Compound  Case  Functional  N↑ − N↓ in the atom's Voronoi cell [electrons]
baddeleyite-type HfO2  Cu_i–Y_Hf pair, charge +1, spin 1/2, about C1 symmetry, nucleus: Hf with 7 O at 2.05 to 2.20 Å and 1 Cu at 2.55 Å, 2.55 Å from the atom with the most spin  PBEsol on HSE06 geometries  -0.004